Computed values

Within PBEsol, YSc$_2$N$_3$(0 0 1) [No. 71] (4.9 Å film) is found to have a mean distance to the nearest neighbour of 2.259 Å, a distance between the film's outermost nuclei of 3.244 Å and a shortest distance between two atoms of 2.224 Å.
Within PBEsol, Hf$_2$ZrCN$_2$(0 1 0) [No. 44] (6.8 Å film) is found to have a mean distance to the nearest neighbour of 2.207 Å, a distance between the film's outermost nuclei of 4.665 Å and a shortest distance between two atoms of 2.144 Å.
The (110) surface of PdFe3 [Fm-3m] (4.1 Å film) was studied in PBEsol, where its mean distance to the nearest neighbour equals 2.424 Å, its distance between the film's outermost nuclei equals 2.238 Å and its shortest distance between two atoms equals 2.391 Å.
TaWO$_4$(0 1 0) [No. 65] (10.6 Å film) was studied in PBEsol, where its mean distance to the nearest neighbour equals 1.967 Å, its distance between the film's outermost nuclei equals 9.971 Å and its shortest distance between two atoms equals 1.877 Å.
Within PBE, eta2-AlCu(1 0 0) (10.9 Å film) is found to have a mean distance to the nearest neighbour of 2.465 Å, a distance between the film's outermost nuclei of 9.699 Å and a shortest distance between two atoms of 2.344 Å.
theta-Al$_2$O$_3$(1 1 0) [No. 12] (11.4 Å film) was studied in PBE, where its mean distance to the nearest neighbour equals 1.773 Å, its distance between the film's outermost nuclei equals 10.86 Å and its shortest distance between two atoms equals 1.730 Å.
LiVF$_4$(1 1 0) [No. 88] (6.9 Å film) was studied in PBEsol, where its mean distance to the nearest neighbour equals 1.920 Å, its distance between the film's outermost nuclei equals 5.722 Å and its shortest distance between two atoms equals 1.854 Å.
Within PBE, rutile GeO$_2$(1 0 0) (6.7 Å film) is found to have a mean distance to the nearest neighbour of 1.864 Å, a distance between the film's outermost nuclei of 6.419 Å and a shortest distance between two atoms of 1.836 Å.
Within PBE+D3(BJ), a 2D slab of LiO$_4$I [No. 88] (2 layers) is found to have a mean distance to the nearest neighbour of 1.843 Å, a height between the outermost atoms of 4.987 Å and a mean spacing of the layers of 2.987 Å.
Within PBE, TiAl(11$\bar{2}$0) [No. 187] (5.8 Å film) is found to have a mean distance to the nearest neighbour of 2.714 Å, a distance between the film's outermost nuclei of 4.192 Å and a shortest distance between two atoms of 2.678 Å.
Within PBE, PbGeCSi(11$\bar{2}$0) [No. 160] (7.7 Å film) is found to have a mean distance to the nearest neighbour of 2.063 Å, a distance between the film's outermost nuclei of 6.783 Å and a shortest distance between two atoms of 1.774 Å.
Within PBE+D3(BJ), a 2D slab of MnBiInTe$_4$ [No. 160] (1 layer) is found to have a mean distance to the nearest neighbour of 2.908 Å, a height between the outermost atoms of 10.65 Å and a lattice constant a of 4.202 Å.
A film with its surfaces parallel to the (0001) planes of Al (about 12 Å thick, with Ge for the outermost Al) was studied in PBE, where its mean distance to the nearest neighbour equals 2.840 Å, its height between the outermost atoms equals 9.367 Å and its distance from a replaced site to the nearest atom of the rest of the film equals 2.850 Å.
Within PBEsol, a 2D slab of HfSn$_2$Te$_3$Se$_3$ is found to have a mean distance to the nearest neighbour of 2.760 Å, a height between the outermost atoms of 3.818 Å, a lattice constant a of 3.766 Å, a lattice constant b of 20.94 Å, a mean distance from Se to its 3 nearest neighbours of 2.709 Å and a mean distance from Te to its 3 nearest neighbours of 2.919 Å.
Within PBE+D3(BJ), a 2D slab of HfZrSe$_2$Te$_2$ [No. 6] (2 layers) is found to have a mean distance to the nearest neighbour of 2.736 Å, a height between the outermost atoms of 9.774 Å and a mean spacing of the layers of 6.374 Å.
The (100) surface of HfZrSe4 [I-4m2] (5.3 Å film) was studied in PBEsol, where its mean distance to the nearest neighbour equals 2.528 Å, its distance between the film's outermost nuclei equals 3.376 Å and its shortest distance between two atoms equals 2.471 Å.
Within PBE, SnSiO$_4$(1 0 0) [No. 113] (6.8 Å film) is found to have a mean distance to the nearest neighbour of 1.756 Å, a distance between the film's outermost nuclei of 6.549 Å and a shortest distance between two atoms of 1.651 Å.
Within PBEsol, the (100) surface of ZrCuSiP [P4/nmm] (5.3 Å film) is found to have a mean distance to the nearest neighbour of 2.433 Å, a distance between the film's outermost nuclei of 3.607 Å and a shortest distance between two atoms of 2.282 Å.
MgRuN$_2$(11$\bar{2}$0) [No. 160] (6.5 Å film) was studied in PBE, where its mean distance to the nearest neighbour equals 1.900 Å, its distance between the film's outermost nuclei equals 5.246 Å and its shortest distance between two atoms equals 1.753 Å.
The (110) surface of anatase TiO2 [I41/amd] (6.7 Å film) was studied in PBEsol, where its mean distance to the nearest neighbour equals 1.844 Å, its distance between the film's outermost nuclei equals 5.580 Å and its shortest distance between two atoms equals 1.784 Å.
The (100) surface of TaMo [Cmmm] (9.6 Å film) was studied in PBEsol, where its mean distance to the nearest neighbour equals 2.668 Å, its distance between the film's outermost nuclei equals 7.864 Å and its shortest distance between two atoms equals 2.612 Å.
Hg$_2$SSe(0 1 0) [No. 8] (4.3 Å film) was studied in PBEsol, where its mean distance to the nearest neighbour equals 2.478 Å, its distance between the film's outermost nuclei equals 2.911 Å and its shortest distance between two atoms equals 2.434 Å.
HfSnO$_4$(0 1 0) [No. 30] (4.9 Å film) was studied in r2SCAN, where its mean distance to the nearest neighbour equals 1.961 Å, its distance between the film's outermost nuclei equals 4.580 Å and its shortest distance between two atoms equals 1.903 Å.
Within PBE+D3(BJ), a 2D slab of WMoS$_4$ [No. 51] (1 layer) is found to have a mean distance to the nearest neighbour of 2.405 Å, a height between the outermost atoms of 3.143 Å, a lattice constant a of 3.156 Å and a lattice constant b of 5.468 Å.
RuS$_2$(1 0 0) [No. 58] (4.5 Å film) was studied in PBEsol, where its mean distance to the nearest neighbour equals 2.161 Å, its distance between the film's outermost nuclei equals 3.848 Å and its shortest distance between two atoms equals 2.112 Å.
Within PBE, the (110) surface of Li2PtSb [F-43m] (9.0 Å film) is found to have a mean distance to the nearest neighbour of 2.634 Å, a distance between the film's outermost nuclei of 7.379 Å and a shortest distance between two atoms of 2.573 Å.
A 2D slab of HfZrS$_2$Se$_2$ [No. 8] (1 layer) was studied in r2SCAN+D3(BJ), where its mean distance to the nearest neighbour equals 2.584 Å, its height between the outermost atoms equals 3.001 Å, its lattice constant a equals 3.713 Å and its lattice constant b equals 6.427 Å.
Within r2SCAN, Al$_4$P$_3$As(0 1 0) [No. 8] (3.9 Å film) is found to have a mean distance to the nearest neighbour of 2.297 Å, a distance between the film's outermost nuclei of 2.617 Å and a shortest distance between two atoms of 2.279 Å.
Within PBEsol, CrCdSTe(11$\bar{2}$0) [No. 156] (5.7 Å film) is found to have a mean distance to the nearest neighbour of 2.430 Å, a distance between the film's outermost nuclei of 5.327 Å and a shortest distance between two atoms of 2.223 Å.
MgSiO$_3$(1 0 0) [No. 12] (15.5 Å film) was studied in PBEsol, where its mean distance to the nearest neighbour equals 1.774 Å, its distance between the film's outermost nuclei equals 14.41 Å and its shortest distance between two atoms equals 1.622 Å.
FeCo$_2$Pt$_3$(0 1 0) [No. 12] (5.7 Å film) was studied in PBE, where its mean distance to the nearest neighbour equals 2.628 Å, its distance between the film's outermost nuclei equals 3.785 Å and its shortest distance between two atoms equals 2.620 Å.
A film with its surfaces parallel to the (001) planes of NiSi (about 11 Å thick, with Ge for the outermost Si) was studied in PBE, where its mean distance to the nearest neighbour equals 2.294 Å, its height between the outermost atoms equals 10.51 Å and its distance from a replaced site to the nearest atom of the rest of the film equals 2.395 Å.